Computed values

crystal & system & functional & remark & effective barrier (largest energy rise from an earlier to a later state along the pathway, including desorption) [eV] \\
\hline
α-cristobalite SiO2(101) with 4.9 OCH3 per nm² & etch step (*O)3Si(OCH3) + HF(g) + HF(g) → (*O)2SiF(OCH3) + *OH + HF(g) (HF breaking the Si-O back bond, with a second HF as the proton's relay), 1.63 nm² cell & HSE06-D3(BJ)//r2SCAN+rVV10 with a ωB97M-V cluster correction & r2SCAN+rVV10 missed its lab check on barriers; a better way to the gas may need less & 1.32 \\